Computed values

- P2Se3 [P21/c]: HSE06@PBE calculated lowest direct bandgap 1.655 eV